Computed values

DFT-PBEsol gives Ca on the Rb site (Ca_{Rb}) in Rb₂KCoH₆ in #225 (substituted fraction x = 1/8) a calculated maximum bandgap in the neighbourhood of the Fermi energy of 1.682 eV and a calculated energy of the lowest unoccupied state relative to the highest occupied state of 0.000 eV.

r2SCAN+D3(BJ)-ATM gives In on the Ga site (In_{Ga}) (site 3 of 7) in Ga₇AlTe₂Se₆ in #156 (substituted fraction x = 1/28) a ΔE_sub of 0.10 eV.

DFT-HSE06 predicts that Cd₉Se₃Te₅S in #157 (near configuration) has a lattice parameter along the a axis of 7.773 Å, a lattice constant c of 22.01 Å and a d_min(S–S) of 4.488 Å.

DFT-HSE06 predicts that Pb substituting for Al in ZrNiCuAl in F-43m (1 in 8) has a near-Fermi-level density of states (DOS, window half-width ≈ 0.4 eV) of 0.272 states/eV per atom.